Computed values

Task: estimate the r²SCAN, with independent particles result for Hf3CaC2N2 (No. 166).
Answer: k_film(193 nm) 1.41 and film refractive index at 193 nm 2.43